Ta5Mn4Fe intermetallic (space group P4/mmm, No. 123)
functional: LDA
heat of formation: -0.3 eV/atom

C16H28N2S2Zn (space group C2)
functional: rev-vdW-DF2
remark: doubtful: it includes the strain energy of another functional's geometry
heat of formation: -0.1 eV/atom

Ca3PClBr2 (space group P4/mmm, No. 123)
functional: PBEsol
heat of formation: -1.9 eV/atom

PbMoF6 (lead molybdenum fluoride) (space group I4/m, No. 87)
functional: PBEsol
heat of formation: -2.4 eV/atom

Nb3MoAl2C2 (niobium molybdenum aluminum carbide) (space group P3m1, No. 156)
functional: PET-OMat-S (machine-learned potential)
heat of formation: -0.5 eV/atom

Cu2Co2PtAl5 intermetallic (space group C2/m, No. 12)
functional: r²SCAN
remark: doubtful: it includes the strain energy of another functional's geometry
heat of formation: -0.5 eV/atom

CoIrNiSi6 (cobalt iridium nickel silicide) (space group P3m1, No. 156)
functional: PBEsol
heat of formation: -0.5 eV/atom

La3Ga4Sn2 intermetallic (space group C2/m, No. 12)
functional: PBEsol
heat of formation: -0.7 eV/atom

Bi2Sb2Se3Te3 (space group P2/m, No. 10)
functional: LDA
heat of formation: -0.2 eV/atom

CaLaPd2As2 (calcium lanthanum palladium arsenide) (space group P-3m1, No. 164)
functional: r²SCAN
heat of formation: -1.3 eV/atom

NbMoSe5 (niobium molybdenum selenide) (space group P21/m, No. 11)
functional: r2SCAN+rVV10
heat of formation: -0.7 eV/atom

CuAgHgSiS4 (space group I-4)
functional: PET-OMat-S+D3(BJ) (machine-learned potential)
heat of formation: -0.4 eV/atom

Ge7Si6C (space group R3m, No. 160)
functional: MACE-MPA-0 (machine-learned potential)
heat of formation: 0.2 eV/atom

CsIF (space group I4/mmm, No. 139)
functional: PET-MAD-S 1.6 (machine-learned potential)
heat of formation: -2.0 eV/atom

TaNbW6 intermetallic (space group Cmmm, No. 65)
functional: PBEsol
heat of formation: -0.1 eV/atom

Hf2ZrO (hafnium zirconium oxide) (space group Cc, No. 9)
functional: optB86b-vdW
remark: doubtful: it includes the strain energy of another functional's geometry
heat of formation: -1.5 eV/atom

MnPd4Cu intermetallic (space group P-1, No. 2)
functional: MACE-MPA-0 (machine-learned potential)
heat of formation: -0.2 eV/atom

LiTiPb2O6 (lithium titanium lead oxide) (space group R3, No. 146)
functional: SevenNet-0 (machine-learned potential)
heat of formation: -1.8 eV/atom

RbKAgP (rubidium potassium silver phosphide) (space group P21/m, No. 11)
functional: LAK
remark: doubtful: it includes the strain energy of another functional's geometry
heat of formation: -0.4 eV/atom

Sn3Si7 (tin silicide) (space group Cm, No. 8)
functional: PBEsol
heat of formation: 0.1 eV/atom

PuSe (space group Pm-3m)
functional: BLYP
heat of formation: -1.4 eV/atom

GeSiC2 (space group P3m1, No. 156)
functional: TPSS
remark: doubtful: it includes the strain energy of another functional's geometry
heat of formation: 0.4 eV/atom

CdZn2Mg3Se3Te3 (space group Cm, No. 8)
functional: r²SCAN
heat of formation: -1.0 eV/atom

Be2HgZn2Se5 (space group R3m)
functional: SevenNet-l3i5 (machine-learned potential)
heat of formation: -0.6 eV/atom